HISS gives a sulfur-on-oxygen substitution complexed with a tin-on-silicon substitution in α-quartz silica (net spin 0 μB at charge 0 and 1 μB at charge -1) (remark: one vibration describes it poorly; such barriers missed their lab check, and real ones can be far lower) a classical thermal barrier for electron capture from the 1D configuration-coordinate model, starting charge state 0 of 0.00 eV and a Marcus barrier height for electron trapping at the defect with charge 0 of 0.00 eV.

r2SCAN+rVV10 on r2SCAN geometries gives one impact of a neutral 25 eV Ar atom on initially bare monoclinic HfO2(-111), after adding 10.7 HCl per nm² (incident along the normal, on a line that passes 1.65 Å from Cl 1.4 Å below the top and 0.67 Å from H 4.0 Å below the top, slab at 0 K) (remark: not checked against measurements; a longer run might end differently; one trajectory, not a mean) an energy of the relaxed post-impact slab and all outgoing species at rest, relative to the initial slab plus the isolated projectile of 3.22 eV.

r²SCAN predicts that an O atom (bonded to 3 Ga; 2.76 Å from the defect) at an O vacancy holding one H (charge +1; as H on metal; the missing O was bonded to 2 In and 2 Ga; nearest metals Ga at 1.8 Å, Ga at 2.6 Å, In at 2.7 Å, Ga at 3.5 Å and Ga at 3.5 Å) in amorphous oxide of In and Ga in the atomic ratio 2:1 (remark: not checked against measurements; a learned potential made the glass; includes a lasting rearrangement of the glass; without the cell's charged background, about 0.2 eV higher per unit of positive charge; with the core hole its sign may differ) has an initial-state ΔBE(O 1s) vs. the O mean in the defect-free film of 0.37 eV and an initial-state ΔBE(O 1s) vs. the same atom without the defect of -0.05 eV.

RPBE gives a C monomer on Ir(110) (remark: the same calculation in r2SCAN+rVV10 missed its lab check on barriers) a minimum activation energy for surface diffusion by hopping of 0.899 eV.

r2SCAN+rVV10 predicts that the added Al atom (originally bonded to 5 F) carrying 2 CH3COO (the surface has 2 F fewer) on (01-12) face of α-AlF3 after addition of one AlF3 formula unit (1.92 nm² cell) has a net Bader charge on the Al atom of 2.64 e, a total Bader charge of the ligands of -1.68 e, an outward relaxation of the Al atom of 0.56 angstrom, a shortest Al-surface bond distance, d_min of 1.82 angstrom and a remaining surface coordination of the Al atom, ligands excluded of 2.

ωB97X-D3(BJ) gives gaseous RuCl2F2 a magnitude of the dipole moment of 0.35 D.

r²SCAN predicts that CaO (calcium oxide) in Fm-3m, cubic (in shear on (001) along [110], other stresses relaxed) has an elastic strain energy per atom at a shear strain of 21% of 136.2 meV per atom, an elastic strain energy per atom at a shear strain of 24.5% of 177.7 meV per atom, an elastic strain energy per atom at a shear strain of 28% of 220.6 meV per atom and an elastic strain energy per atom at a shear strain of 31.5% of 263.2 meV per atom.

ωB97X-D3(BJ) gives the product complex of the gas-phase reaction Hf(CH3O)(MeCp)2(CH3) + SiH(NH2)3 → HfH(MeCp)2(CH3) + Si(NH2)3(OCH3) (singlet; second reactant: a molecular model of a hydride on nitride; surface modeled: silicon nitride) a r_Si–O (bond formed during the reaction) of 1.64 angstrom and a MBO(Si–O) for the bond formed during the reaction of 1.16.